| Formula | Case | Method | Remark | Result |
|---|---|---|---|---|
| a-TiO2 | substitutional C impurity at the O site (C_O) | HSE06 | this method failed its lab check; a learned potential made the glass; the carrier often lies away from the defect | standard deviation of the (0/-1) charge transition level above the VBM across sites 0.25 eV; standard deviation of the (-1/-2) charge transition level above the VBM across sites 0.32 eV |
| a-Al2O3 | substitutional Fe impurity at the Al site (Fe_Al) | HSE06 | this method failed its lab check; a learned potential made the glass | standard deviation of the (+1/0) charge transition level above the VBM across sites 0.24 eV; standard deviation of the (0/-1) charge transition level above the VBM across sites 0.33 eV |
| a-Si2N2O | substitutional Hf impurity at the Si site (Hf_Si) | HSE06 | this method failed its lab check in oxides; a learned potential made the glass | standard deviation of the (0/-1) charge transition level above the VBM across sites 0.68 eV |
| amorphous ZrO2 | C on O's site | HSE06 | this method failed its lab check; a learned potential made the glass | standard deviation of the (+2/-2) charge transition level above the VBM across sites 0.18 eV |
| amorphous SiO2 | Fe on Si's site | HSE06 | this method failed its lab check; a learned potential made the glass; HSE06 spreads holes too much in silica | standard deviation of the (+1/0) charge transition level above the VBM across sites 0.17 eV; standard deviation of the (0/-1) charge transition level above the VBM across sites 0.19 eV; standard deviation of the (-1/-2) charge transition level above the VBM across sites 0.21 eV |
| a-Si3N4 | substitutional Ba impurity at the Si site (Ba_Si) | HSE06 | this method failed its lab check in oxides; a learned potential made the glass | standard deviation of the (0/-1) charge transition level above the VBM across sites 1.07 eV; standard deviation of the (-1/-2) charge transition level above the VBM across sites 0.45 eV; standard deviation of the (0/-2) charge transition level above the VBM across sites 0.71 eV |